{"formula": "V_O–2H complex near the Al2O3/In0.5Ga0.5As(110) interface", "case": "in a-Al2O3, 0.3 Å from In0.5Ga0.5As/Al2O3 interface 1 at the top In0.5Ga0.5As(110) surface", "xc": "HISS", "remark": "one site in one model; one charge is only metastable; the same calculation in HSE06 missed its lab check", "transition level above valence band of In0.5Ga0.5As (+1/0) [eV]": -0.04}